Computed values

- Hf2Pd (Fd-3m): r2SCAN lattice constant a 12.408 Å
- magnesium- and vanadium-codoped wurtzite AlN, with 16.7% and 8.33% of cation sites occupied, respectively, stress-free, one quasi-random Al36Mg8V4N48 cell: r2SCAN+rVV10 (remark: not checked against measurements) lattice constant a 3.154 Å, lattice constant c 5.005 Å
- gaseous ScH, name: scandium monohydride: ωB97M-V//ωB97X-D3(BJ) (remark: not checked against measurements; a ground state's spin is unsure; spin-contaminated) adiabatic ionization energy 6.22 eV, vertical electron affinity 0.52 eV, adiabatic electron affinity 0.63 eV
- gaseous Pd(OH)2, name: dihydroxopalladium: ωB97M-V//ωB97X-D3(BJ) (remark: not checked against measurements) adiabatic ionization energy 9.68 eV, vertical electron affinity 2.24 eV, adiabatic electron affinity 2.46 eV, anion vertical detachment energy 2.61 eV